| formula | system | theory | remark | result |
|---|---|---|---|---|
| interstitial C at the Σ9 (221)[1-10] symmetric tilt grain boundary in fluorite CoSi2 | one solute atom per 1.27 nm² | RPBE | not checked against measurements; it's nearly two separate defects in one place; on the faces it's nearly two separate defects | Rice-Wang strengthening energy per solute atom (positive = strengthening, negative = embrittling), solute in its most stable site on either fracture surface -1.05 eV |
| Ru substituting for W at the coincidence interface of tetragonal WSi2(110) with Si-terminated 3C-SiC(111) | one solute atom per 0.71 nm², matched at 4:9 surface cells, rotated by 0.2°, SiC strained by -1.7% and -2.5% | r2SCAN | this method missed its lab check; an idealized interface, with no sites tried inside the SiC; includes a transfer of charge that parted faces wouldn't have | effect of solute on work of separation, per solute atom, Rice-Wang (positive = cohesion-enhancing, negative = embrittling), SiC-side fracture surface carrying the solute 2.98 eV; change in interfacial work of separation ΔW$_{sep}$ per area, solute on the SiC side after fracture 0.67 J/m² |
| Re in the symmetric tilt Σ3(111)/[1$\bar{1}$0] GB of fcc Cu | 1 solute atom per 0.66 nm² | PBEsol | only its sign in r2SCAN was checked against measurements | Rice-Wang strengthening energy per solute atom (positive = strengthening, negative = embrittling), solute in its most stable site on either fracture surface 0.10 eV |
| Mo at the coincidence interface of Ir(111) with O-terminated α-quartz SiO2(0001) | one solute atom per 0.83 nm², matched at 13:4 surface cells, rotated by 13.9°, SiO2 strained by -0.4% and -0.4% | RPBE | the same calculation in r2SCAN missed its lab check; an idealized interface, with no sites tried inside the SiO2; the partner has distorted; the fracture surfaces are metastable; the bare oxygen-rich face may have a lower form | Rice-Wang change in work of separation per solute atom, solute on the Ir fracture surface (negative if embrittling) 0.76 eV |